First-principles data

hexagonal tungsten ruthenium boride (WRuB₄) in P-6m2, hexagonal | OFR2 | calculated E_gap: 0.00 eV
GaAl2As2Sb in Imm2, (010) surface, 18.5 Å film | HSE | calculated E_gap: 1.19 eV
barium palladium germanide (BaPdGe₃), film with its surfaces parallel to the (100) planes, about 9 Å thick, with Ni for the outermost Pd | HSE | calculated E_gap: 0.00 eV
monoclinic CdCu₂GeSTe₃ in Cm, monoclinic | HSE | calculated E_gap: 0.84 eV